Computed values

With HSE, we obtain for Dy₂O₅C in Cmcm (remark: 4f levels left out) a computed minimum direct energy gap of 6.04 eV.
Calculations on Fe12As5 in R32 with r2SCAN+rVV10, for the best-conducting or the mean polarisation (remark: above a zero of ε1 at 0.11 eV that is too damped to count) yield a lowest plasmon energy for the electric field along the most conductive direction or averaged over directions of 20.19 eV.
With r2SCAN, for the best-conducting or the mean polarisation, we obtain for Pt₂BiTe₃ in P-3m1 (remark: above a zero of ε1 at 9.68 eV that is too damped to count) a lowest plasmon energy for the electric field along the most conductive direction or averaged over directions of 18.09 eV.
With r²SCAN, we obtain for YMnSi in P4/nmm a shear modulus G of 66 GPa and a Young's modulus (Y) of 157 GPa.
Calculations on the (001) surface of Al2PbTe in I-42d with r2SCAN+rVV10 (remark: may be polar) yield an E_surf of 0.79 J/m².
With r2SCAN, with independent particles, we obtain for Al₄Co₅Ge in R-3m a thin-film extinction coefficient (k) at λ = 193 nm of 2.20, a refractive index n of the film at 193 nm of 2.75 and a thickness for OD 3 at 193 nm of 46 nm.
Calculations on PbZr₃N in Cmcm with the Boltzmann equation for a metal (r2SCAN, scaled by Ziman's formula, with PBEsol's spin-orbit correction) yield an electrical resistivity due to phonon scattering at 77 K in the Ziman approximation, using r2SCAN with any correction for spin-orbit interaction of 7.56 μΩ·cm.
Calculations on BaTe4O9 in C2/c with r²SCAN yield a ρ of 5.48 g/cm³, a decomposition energy (negative if stable) of -1 meV per atom and an energy of cohesion of 4.07 eV atom⁻¹.
Calculations on Li4ZnTeO6 in C2 with r²SCAN yield a net magnetic moment μ of 0.00 μ_B/atom.
Calculations on hexagonal MnNiGe in P63/mmc with r²SCAN yield a B0 of 138 GPa.
With r2SCAN, with independent particles, we obtain for Sr3Pd2Sn7 in Cmmm a thin-film extinction coefficient (k) at λ = 193 nm of 1.75 and a refractive index n of the film at 193 nm of 1.09.
With r²SCAN, we obtain for Y₆CN₂ in C2/m a volume per atom of 21.6 A^3/atom.
Calculations on antifluorite Mg2Ge in Fm-3m with r²SCAN yield a κL along the highest-κ direction at 300 K (r2SCAN, BTE) of 10.15 W/m·K.
Calculations on Sr2NiSi in Pmmn with r²SCAN yield a net magnetic moment μ of 0.00 μ_B/atom.
With r2SCAN, from the Fermi surface, we obtain for Mo₂TaTi₂ in R-3m an average plasma frequency of 3.96 eV.
With ensemble Monte Carlo (on r2SCAN's valleys corrected by HSE06), we obtain for AlMg₂AgTe₄ in I-4 (bands: hse06, direction: fastest, kelvin: 300, field: 20, length: 50) an electron vd,max of 1.35 10⁷ cm/s, an E-field to attain 90% of max. electron velocity of 25 kV/cm, an electric field at peak electron drift velocity of 36 kV/cm, a relative decrease in electron velocity between the peak-velocity field and twice that field of 23 %, an electron drift velocity at 20 kV/cm of 1.065 10⁷ cm/s and an average carrier energy for electrons under a 20 kV/cm applied field of 0.069 eV.